We ran MACE-MPA-0+D3(BJ) (machine-learned potential) on Ba1 C2 Mg1 O6 (space group R3̄) (remark: without LO-TO splitting) and found that its maximum zone-center phonon frequency (no LO-TO splitting) is 1405 1/cm.

We ran HSE06 on Cu2 Mg1 Se1 Si1 Te3 (space group Cm) (remark: without LO-TO splitting) and found that its maximum zone-center phonon frequency (no LO-TO splitting) is 386 1/cm.

We ran HSE06 on C3 S1 Se2 Y6 (space group C2/m) (at 3 GPa) (remark: without LO-TO splitting) and found that its maximum zone-center phonon frequency (no LO-TO splitting) is 479 1/cm.

We ran PET-MAD-S 1.6 (machine-learned potential) on Al1 Ca1 Hf1 Ir1 (space group F4̄3m) (remark: without LO-TO splitting) and found that its maximum zone-center phonon frequency (no LO-TO splitting) is 313 1/cm.

We ran PBEsol on C2 Sc1 Te2 Y3 (space group P3m1) (remark: without LO-TO splitting) and found that its maximum zone-center phonon frequency (no LO-TO splitting) is 461 1/cm.

We ran rVV10 on O5 Se1 Y2 (space group Aem2) (remark: without LO-TO splitting) and found that its maximum zone-center phonon frequency (no LO-TO splitting) is 762 1/cm.

We ran HSE06 on rock-salt ScSe (space group Fm-3m) (remark: without LO-TO splitting) and found that its maximum zone-center phonon frequency (no LO-TO splitting) is 247 1/cm.

We ran MACE-MPA-0 (machine-learned potential) on P2 Sc3 Se1 (space group Immm) (remark: without LO-TO splitting) and found that its maximum zone-center phonon frequency (no LO-TO splitting) is 312 1/cm.

We ran PBEsol on As1 Cl1 Mg1 Sr1 (space group R3m) (remark: without LO-TO splitting) and found that its maximum zone-center phonon frequency (no LO-TO splitting) is 268 1/cm.

When ordered Cd₀.₂Zn₀.₈Se₀.₈Te₀.₂ (space group Imm2) is calculated with PET-OMat-S (machine-learned potential) (remark: without LO-TO splitting), the maximum zone-center phonon frequency (no LO-TO splitting) is 218 1/cm.

When Ag4 O3 S3 (space group P1) (+1% biaxial strain in the (100) plane) is calculated with PBEsol (remark: without LO-TO splitting), the maximum zone-center phonon frequency (no LO-TO splitting) is 515 1/cm.

When ordered W₀.₂₅Mo₀.₇₅ (space group Cmmm) is calculated with PET-MAD-S 1.6 (machine-learned potential) (remark: without LO-TO splitting), the maximum zone-center phonon frequency (no LO-TO splitting) is 219 1/cm.